Within DFT-PBEsol, trigonal Be₃Zn₃S₄Te₂ in P3m1, no. 156 is found to have a formation energy per atom of -0.68 eV per atom.
cubic BaTiIrIn in F4̄3m, no. 216 was studied in DFT-PBEsol, where its formation energy per atom equals 0.20 eV per atom.
cubic ScZrGe₄ in F4̄3m, no. 216 was studied in DFT (LDA), where its formation energy per atom equals -0.15 eV per atom.
Within hybrid DFT (HSE06), tetragonal NbPt in P4/mmm, no. 123 is found to have a formation energy per atom of -0.77 eV per atom.
Within hybrid DFT (HSE06), AgPdP in F-43m is found to have a formation energy per atom of -0.06 eV per atom.
Within DFT-PBEsol, Y4Pt3Pd in P4/mmm is found to have a formation energy per atom of -1.09 eV per atom.
monoclinic SrPb₅Se₆ in C2/m, no. 12 was studied in r2SCAN+SOC, where its formation energy per atom equals -0.86 eV per atom.
monoclinic CaPbHfZrO₆ in Cm, no. 8 was studied in hybrid DFT (HSE06), where its formation energy per atom equals -2.97 eV per atom.
orthorhombic Mg₂TaN₃ in Cmc2₁, no. 36 was studied in DFT-PBEsol, where its formation energy per atom equals -1.12 eV per atom.
Within PET-MAD-S 1.6 (machine-learned potential), CaMg2In2N4 in Cm is found to have a formation energy per atom of -0.55 eV per atom.
trigonal MgBi₂O₆ in P3̄1m, no. 162 was studied in DFT (r2SCAN), where its formation energy per atom equals -1.31 eV per atom.
Within DFT (r2SCAN), monoclinic K₂SiF₂Cl₄ in C2/m, no. 12 is found to have a formation energy per atom of -2.30 eV per atom.
cubic Rb₂SiCl₆ in Fm3̄m, no. 225 was studied in DFT-PBEsol, where its formation energy per atom equals -1.61 eV per atom.
Within RPA@r2SCAN, cubic Pt₄Al₃Ga in Im3̄m, no. 229 is found to have a formation energy per atom of -0.84 eV per atom.
Within r2SCAN+D3(BJ), orthorhombic InBNAs in Amm2, no. 38 is found to have a formation energy per atom of -0.20 eV per atom.
orthorhombic CaCd₃O₄ in Cmmm, no. 65 was studied in DFT (LDA) (remark: doubtful: it includes the strain energy of another functional's geometry), where its formation energy per atom equals -1.77 eV per atom.
Within optPBE-vdW, orthorhombic Hg₃SSe₂ in Cmc2₁, no. 36 is found to have a formation energy per atom of -0.12 eV per atom.
Within optB88-vdW, In2Ge2O7 in P21/c (remark: doubtful: it includes the strain energy of another functional's geometry) is found to have a formation energy per atom of -1.80 eV per atom.
Within DFT (LDA), trigonal Ge₂SnS₃Se₃ in P3m1, no. 156 (remark: doubtful: it includes the strain energy of another functional's geometry) is found to have a formation energy per atom of -0.29 eV per atom.
Within SOGGA, Al2Si2AsP in Cm (remark: doubtful: it includes the strain energy of another functional's geometry) is found to have a formation energy per atom of -0.22 eV per atom.
Sc3As2S in P-3m1 was studied in RPA@r2SCAN (remark: doubtful: it includes the strain energy of another functional's geometry), where its formation energy per atom equals -1.70 eV per atom.
Within DFT (r2SCAN), tetragonal HgSc₂Se₄ in P4̄2m, no. 111 is found to have a formation energy per atom of -1.26 eV per atom.
Within PET-MAD-S 1.6+D3(BJ) (machine-learned potential), HgZn5S6 in P3m1 is found to have a formation energy per atom of -0.91 eV per atom.
hexagonal Ta₆CN₅ in P6̄m2, no. 187 was studied in DFT (r2SCAN), where its formation energy per atom equals -1.18 eV per atom.
AuInSe4 in C2/m was studied in MS-B86bl, where its formation energy per atom equals -0.10 eV per atom.
Within DFT-PBEsol, rhombohedral Sc₂Zr₃Zn₂ in R3m, no. 160 is found to have a formation energy per atom of -0.17 eV per atom.
Within r2SCAN+D3(BJ)-ATM, rhombohedral InGa₂AlO₆ in R3̄, no. 148 is found to have a formation energy per atom of -2.26 eV per atom.
When GaAsO4 (P3121) is measured, the formation enthalpy is -240.6 kcal/mol (298 K). Within DFT-PBEsol, GaAsO4 in I41/amd is found to have a formation energy per atom of -1.35 eV per atom.
tetragonal Sc₂Au₄ZnGa in P4/mmm, no. 123 was studied in DFT (r2SCAN), where its formation energy per atom equals -0.65 eV per atom.
Within SevenNet-0+D3(BJ) (machine-learned potential), tetragonal CsRb₃Ca₄As₂Sb₂ in I4mm, no. 107 is found to have a formation energy per atom of -0.80 eV per atom.
Ta3Nb3Ir2 in R32 was studied in OFR2 (remark: doubtful: it includes the strain energy of another functional's geometry), where its formation energy per atom equals -0.47 eV per atom.
Within DFT-PBEsol, trigonal KInMo₂O₈ in P3̄m1, no. 164 is found to have a formation energy per atom of -1.99 eV per atom.